crystal	space group	system	method	result
Tl2SiF6	Fm-3m	Hg substituting for Tl, 1 in 8	PBEsol	lattice constant a 8.357 Å; mean distance from the doped site to its 12 nearest neighbours 2.946 Å; change in volume per atom -1.437 %
AsSbSe₃	Pnma, no. 62	Si(Sb) center, 1 out of 8	rVV10	lattice constant a 12.66 Å; lattice constant b 3.912 Å; lattice constant c 10.97 Å; mean distance from the doped site to its 5 nearest neighbours 2.687 Å; change in volume per atom -0.643 %
ZnMgO₂	P3m1, no. 156	-	r2SCAN	lattice constant a 3.261 Å; lattice constant c 5.134 Å
TiPtSe4	P-3m1	As substituting for Se (next to 3 Ti), 1 in 16	PBE+D3(BJ)	lattice constant a 3.637 Å; lattice constant c 10.73 Å; mean distance from the doped site to its 3 nearest neighbours 2.569 Å; change in volume per atom -0.910 %